When an O atom (in C3H8ClOSi; bonded to H and Si; donating an H bond to O) of the adsorbed product of the step O-Si(nPr)Cl2* + H2O → O-Si(nPr)Cl(OH)* + HCl (earlier: Si(nPr)Cl3 binds at O-H and loses Cl as HCl) on amorphous SiO2 with a surface OH density of 4.1 nm⁻² (coverage 0.69 per nm²) is calculated with PBEsol ΔSCF on r2SCAN+rVV10 geometries (remark: its lab check passed, but had no case like this; one small patch, and a learned potential made the glass; the surface is metastable, as it has a lower form; the product may have lower forms), the oxygen 1s ionisation energy referred to the adsorbate-free surface's vacuum level after calibration against a single measured line is 538.13 eV and the O 1s binding energy shift relative to the substrate peak is -0.03 eV.